removal of one chlorine atom from an isolated SiOCl(OH) molecule to leave SiO(OH); B2GP-PLYP-D3(BJ)//ωB97X-D3(BJ) (remark: not checked against measurements); bond dissociation energy (BDE) at 0 K: 4.42 eV
gas-phase dissociation Ru(acac)2(CO) → Ru(acac)(CO) + acac, acac: acetylacetonato; B2GP-PLYP-D3(BJ)//ωB97X-D3(BJ) (remark: not checked against measurements); bond dissociation energy (BDE) at 0 K: 3.98 eV
bond scission in a free Zn(SH)2 molecule to form Zn(SH) and SH; ωB97M-V//ωB97X-D3(BJ) (remark: not checked against measurements); bond dissociation energy (BDE) at 0 K: 3.59 eV
removal of one oxygen atom from an isolated SiOF molecule to leave SiF; PBE0-D3(BJ)//ωB97X-D3(BJ) (remark: not checked against measurements); bond dissociation energy (BDE) at 0 K: 5.55 eV
gas-phase dissociation tBuOH → OtBu + H, parent molecule: tert-butanol; ωB97M-V//ωB97X-D3(BJ) (remark: not checked against measurements); bond dissociation energy (BDE) at 0 K: 4.45 eV
gas-phase dissociation ZrF2(NMe2) → ZrF(NMe2) + F; CCSD(T)//ωB97X-D3(BJ) (remark: not checked against measurements; a ground state's spin is unsure); bond dissociation energy (BDE) at 0 K: 7.08 eV
gas-phase dissociation Hf(MeCp)2(OMe) → Hf(MeCp)2 + OCH3; B2GP-PLYP-D3(BJ)//ωB97X-D3(BJ) (remark: not checked against measurements; a ground state's spin is unsure); bond dissociation energy (BDE) at 0 K: 5.20 eV
gas-phase dissociation AlH2(OMe) → AlH2 + OCH3; ωB97M-V//ωB97X-D3(BJ) (remark: not checked against measurements); bond dissociation energy (BDE) at 0 K: 4.96 eV
gas-phase dissociation CoCp(CO) → Co(CO) + Cp; r2SCAN-D4//ωB97X-D3(BJ) (remark: not checked against measurements); bond dissociation energy (BDE) at 0 K: 3.87 eV
the gas-phase dissociation AlH3(PH3) → AlH2(PH3) + H; B2GP-PLYP-D3(BJ)//ωB97X-D3(BJ) (remark: not checked against measurements); bond dissociation energy (BDE) at 0 K: 3.52 eV
gas-phase dissociation Zn(OH)(hfac) → Zn(OH) + hfac, hfac: hexafluoroacetylacetonato; ωB97M-V//ωB97X-D3(BJ) (remark: not checked against measurements); bond dissociation energy (BDE) at 0 K: 4.26 eV
gas-phase dissociation ZrF(NMe2)2 → ZrF(NMe2) + NMe2; B2GP-PLYP-D3(BJ)//ωB97X-D3(BJ) (remark: not checked against measurements; a ground state's spin is unsure); bond dissociation energy (BDE) at 0 K: 4.17 eV
the gas-phase dissociation Si(NSi2H6) → Si + NSi2H6; ωB97M-V//ωB97X-D3(BJ) (remark: not checked against measurements); bond dissociation energy (BDE) at 0 K: 4.53 eV
the gas-phase dissociation Rh(SiH3)(CO) → Rh(CO) + SiH3; r2SCAN-D4//ωB97X-D3(BJ) (remark: not checked against measurements); bond dissociation energy (BDE) at 0 K: 2.97 eV
the gas-phase dissociation HfCp(OH) → Hf(OH) + Cp; CCSD(T)//ωB97X-D3(BJ) (remark: not checked against measurements); bond dissociation energy (BDE) at 0 K: 4.27 eV
the gas-phase dissociation Si2H5 → SiH2 + SiH3; r2SCAN-D4//ωB97X-D3(BJ) (remark: not checked against measurements); bond dissociation energy (BDE) at 0 K: 2.65 eV
bond scission in a free MnBr(CO)4 molecule to form MnBr(CO)3 and CO; PBE0-D3(BJ)//ωB97X-D3(BJ) (remark: not checked against measurements); bond dissociation energy (BDE) at 0 K: 1.15 eV
gas-phase dissociation AlH2(NEtMe2) → AlH(NEtMe2) + H; PBE0-D3(BJ)//ωB97X-D3(BJ) (remark: not checked against measurements); bond dissociation energy (BDE) at 0 K: 2.52 eV
removal of one oxygen atom from an isolated CrOCl molecule to leave CrCl; CCSD(T)//ωB97X-D3(BJ) (remark: not checked against measurements; some of this molecule's thresholds have a large triples correction); bond dissociation energy (BDE) at 0 K: 5.20 eV
gas-phase dissociation In(OMe)2 → In(OMe) + OCH3; PBE0-D3(BJ)//ωB97X-D3(BJ) (remark: not checked against measurements); bond dissociation energy (BDE) at 0 K: 1.05 eV
gas-phase dissociation AlMe3(AsH3) → AlMe2(AsH3) + CH3; PBE0-D3(BJ)//ωB97X-D3(BJ) (remark: not checked against measurements); bond dissociation energy (BDE) at 0 K: 3.39 eV
the gas-phase dissociation As(OH) → As + OH; PBE0-D3(BJ)//ωB97X-D3(BJ) (remark: not checked against measurements); bond dissociation energy (BDE) at 0 K: 3.20 eV
reaction CaI(g) → Ca(g) + I(g); B2GP-PLYP-D3(BJ)//ωB97X-D3(BJ) (remark: not checked against measurements); bond dissociation energy (BDE) at 0 K: 2.85 eV
the gas-phase dissociation CClBrI → CClI + Br; r2SCAN-D4//ωB97X-D3(BJ) (remark: not checked against measurements); bond dissociation energy (BDE) at 0 K: 2.52 eV